Calculated properties

Formula & Space group & System & Method & Remark & Copper-63 isotropic hyperfine parameter [MHz] \\
\hline
monoclinic HfO2 & P21/c & C on O's site next to interstitial Cu, charge 0, spin 1/2, on the O site with 4 Hf at a mean 2.20 Å, about C1 symmetry, nucleus: Cu with 1 C at 1.87 Å, 2 O at 1.91 to 1.98 Å and 3 Hf at 2.59 to 2.72 Å, part of the defect, 1.87 Å from the atom with the most spin & DD-PBE0 on HSE06 geometries & transition-metal guests' couplings missed their lab check; much of the isotropic part may be the PAW potential's error; the orbital term is left out, and may be large & -114 \\